Simulation summary

1. ordered Ga<sub>0.25</sub>In<sub>0.75</sub>N in P-43m, #215, neutral v<sub>Ga</sub>, periodic cell with 32 atoms: DFT (PBEsol) total spin magnetic moment of the cell 3.001 μ_B, largest single-site spin moment (m<sub>max</sub>) 0.665 μ_B
2. ScAlCS in Pmm2, #25, neutral v<sub>Sc</sub>, periodic cell with 32 atoms: DFT-LDA total spin magnetic moment of the cell 1.004 μ_B, largest single-site spin moment (m<sub>max</sub>) 0.399 μ_B
3. YScSi<sub>2</sub>O<sub>7</sub> in C2, #5, Fe<sub>Si</sub>, site fraction 1/6: DFT-LDA total spin magnetic moment of the cell 4 μ_B, largest single-site spin moment (m<sub>max</sub>) 3.121 μ_B
4. MgCd<sub>2</sub>Zn<sub>3</sub>O<sub>6</sub> in C2, #5, neutral v<sub>Zn</sub> (site 1 of 2), periodic cell with 36 atoms: revPBE+D3(BJ) total spin magnetic moment of the cell 1.998 μ_B, largest single-site spin moment (m<sub>max</sub>) 0.318 μ_B
5. ordered Hf<sub>0.5</sub>Zr<sub>0.5</sub>SSe in P3m1, #156, Br<sub>Se</sub> (next to 3 Hf), site fraction 1/8: r2SCAN+rVV10 (remark: doubtful) total spin magnetic moment of the cell 0.011 μ_B, largest single-site spin moment (m<sub>max</sub>) 0.001 μ_B
6. ordered In<sub>0.25</sub>Ga<sub>0.75</sub>Te in P3m1, #156, Cl<sub>Te</sub> (site 4 of 4), 6.25% Cl doping, +2% biaxial strain in the (0001) plane: PBE+D3(BJ) (remark: doubtful) total spin magnetic moment of the cell 0.100 μ_B, largest single-site spin moment (m<sub>max</sub>) 0.007 μ_B
7. ordered In<sub>0.5</sub>Al<sub>0.5</sub>P in P3m1, #156, neutral v<sub>In</sub> (site 1 of 2), periodic cell with 32 atoms: DFT (PBE) (remark: doubtful: the moment doesn't fit the electron count, so bands are partly filled on this k-mesh) total spin magnetic moment of the cell 1.143 μ_B, largest single-site spin moment (m<sub>max</sub>) 0.292 μ_B
8. KLiSe in P4/nmm, #129, Zn<sub>Li</sub>, site fraction 1/16: DFT (PBEsol) (remark: doubtful: the moment doesn't fit the electron count, so bands are partly filled on this k-mesh) total spin magnetic moment of the cell 0.750 μ_B, largest single-site spin moment (m<sub>max</sub>) 0.142 μ_B
9. ordered SnS<sub>0.5</sub>Se<sub>1.5</sub> in P-3m1, #164, Nb<sub>Sn</sub> (next to 6 Se), doped with 25% niobium: LDA (VWN) (remark: doubtful) total spin magnetic moment of the cell 0.087 μ_B, largest single-site spin moment (m<sub>max</sub>) 0.053 μ_B
10. YNbO4 in P2/c, Ca substituting for Y, 1 in 4: DFT (PBEsol) (remark: doubtful) total spin magnetic moment of the cell 0.002 μ_B, largest single-site spin moment (m<sub>max</sub>) 0.000 μ_B
11. PbZnS<sub>2</sub> in R-3m, #166, In<sub>Pb</sub>, at a (0001) biaxial strain of -4.5% (ordered structure's axes), site fraction 1/8: DFT-LDA (remark: doubtful: the moment doesn't fit the electron count, so bands are partly filled on this k-mesh) total spin magnetic moment of the cell 0.607 μ_B, largest single-site spin moment (m<sub>max</sub>) 0.093 μ_B
12. In3GaTe2Se2 in P3m1, neutral Ga vacancy, 32-atom cell: DFT (r2SCAN) (remark: doubtful) total spin magnetic moment of the cell 1 μ_B
13. ordered Mg<sub>0.5</sub>Zn<sub>0.5</sub>O in P3m1, #156, N<sub>O</sub> (next to 1 Mg and 3 Zn), 8.33% N doping, +2.4% biaxial strain in the (0001) plane: DFT (PBE) total spin magnetic moment of the cell 1 μ_B, largest single-site spin moment (m<sub>max</sub>) 0.423 μ_B
14. MgCd<sub>3</sub>Zn<sub>2</sub>Te<sub>6</sub> in P3m1, #156, neutral v<sub>Zn</sub> (site 2 of 2), periodic cell with 36 atoms: DFT (PBEsol) (remark: doubtful: the moment doesn't fit the electron count, so bands are partly filled on this k-mesh) total spin magnetic moment of the cell 1.552 μ_B, largest single-site spin moment (m<sub>max</sub>) 0.159 μ_B
15. hexagonal CsMgCl3 in P63/mmc, neutral Cl vacancy, 30-atom cell: vdW-DF2 (remark: doubtful) total spin magnetic moment of the cell 0.000 μ_B, largest single-site spin moment (m<sub>max</sub>) 0.000 μ_B
16. Al3PAs2 in P3m1, Ge substituting for P, under +1.2% of biaxial strain in the (0001) plane ({111} on the underlying cubic axes), 1 in 4: DFT (PBEsol) (remark: doubtful) total spin magnetic moment of the cell 0.202 μ_B, largest single-site spin moment (m<sub>max</sub>) 0.034 μ_B
17. ordered BaZr<sub>0.5</sub>Ti<sub>0.5</sub>O<sub>3</sub> in Fm-3m, #225, N<sub>O</sub>, doped with 16.7% nitrogen: DFT (PBE) total spin magnetic moment of the cell 1 μ_B, largest single-site spin moment (m<sub>max</sub>) 0.514 μ_B
18. ordered Ge<sub>0.5</sub>Si<sub>0.5</sub>O<sub>2</sub> in Cmmm, #65, neutral v<sub>Ge</sub>, periodic cell with 24 atoms: revPBE (remark: doubtful: the moment doesn't fit the electron count, so bands are partly filled on this k-mesh) total spin magnetic moment of the cell 3.654 μ_B, largest single-site spin moment (m<sub>max</sub>) 0.628 μ_B
19. WMoS3Se in P3m1, P substituting for S (site 3 of 3), 16.7% P: DFT-LDA (remark: doubtful) total spin magnetic moment of the cell 0.222 μ_B, largest single-site spin moment (m<sub>max</sub>) 0.062 μ_B
20. wurtzite LiF in P63mc, S substituting for F, 1 in 18: DFT (PBEsol) total spin magnetic moment of the cell 1 μ_B, largest single-site spin moment (m<sub>max</sub>) 0.493 μ_B
21. ZnAl6SnN8 in Pm, C substituting for N (site 4 of 6), 1 in 16: DFT (PBE) total spin magnetic moment of the cell 0.925 μ_B, largest single-site spin moment (m<sub>max</sub>) 0.142 μ_B
22. HfSnO4 in P-421m, Er substituting for Hf, 1 in 4: DFT (PBEsol) total spin magnetic moment of the cell 4 μ_B, largest single-site spin moment (m<sub>max</sub>) 3.103 μ_B
23. naquite (FeSi), Mn<sub>Fe</sub>, doped with 12.5% manganese: DFT-LDA total spin magnetic moment of the cell 5.038 μ_B, largest single-site spin moment (m<sub>max</sub>) 1.604 μ_B
24. CaMgCl<sub>4</sub> in C2/m, #12, O<sub>Cl</sub> (next to 1 Ca and 2 Mg), site fraction 1/24: r2SCAN+rVV10 total spin magnetic moment of the cell 1 μ_B, largest single-site spin moment (m<sub>max</sub>) 0.730 μ_B
25. corundum-type In<sub>2</sub>O<sub>3</sub> in R-3c, #167, Cd<sub>In</sub>, doped with 25% cadmium: DFT (PBE) total spin magnetic moment of the cell 1 μ_B, largest single-site spin moment (m<sub>max</sub>) 0.109 μ_B
26. Li2BiAsO6 in R3, neutral Li-on-As antisite, 40-atom cell: DFT (PBE) total spin magnetic moment of the cell 4 μ_B, largest single-site spin moment (m<sub>max</sub>) 0.549 μ_B
27. Ruddlesden–Popper K<sub>2</sub>NiF<sub>4</sub>, neutral v<sub>F</sub> (2-fold site), periodic cell with 28 atoms: DFT (PBE) (remark: doubtful: the moment doesn't fit the electron count, so bands are partly filled on this k-mesh) total spin magnetic moment of the cell 0.788 μ_B, largest single-site spin moment (m<sub>max</sub>) 1.596 μ_B
28. Sn<sub>3</sub>N<sub>4</sub> in P31c, #159, neutral v<sub>Sn</sub> (site 1 of 2), periodic cell with 28 atoms: DFT (PBEsol) total spin magnetic moment of the cell 4 μ_B, largest single-site spin moment (m<sub>max</sub>) 0.697 μ_B
29. Hg<sub>6</sub>SSe<sub>2</sub>Te<sub>3</sub> in P3m1, #156, neutral v<sub>Se</sub> (site 2 of 2), periodic cell with 36 atoms: rVV10 (remark: doubtful) total spin magnetic moment of the cell 0.222 μ_B, largest single-site spin moment (m<sub>max</sub>) 0.037 μ_B
30. InGaAl2O6 in R3, Pb substituting for Al (site 2 of 2), 1 in 8: DFT (PBEsol) total spin magnetic moment of the cell 0.926 μ_B, largest single-site spin moment (m<sub>max</sub>) 0.236 μ_B
31. CaCdGeP<sub>2</sub> in P6<sub>3</sub>mc, #186, Ag<sub>Cd</sub>, site fraction 1/6: DFT (PBEsol) (remark: doubtful) total spin magnetic moment of the cell 0.456 μ_B, largest single-site spin moment (m<sub>max</sub>) 0.029 μ_B
32. YLuO<sub>3</sub> in P3m1, #156, Hf<sub>Y</sub>, site fraction 1/6: DFT (PBE) (remark: doubtful) total spin magnetic moment of the cell 0.446 μ_B, largest single-site spin moment (m<sub>max</sub>) 0.076 μ_B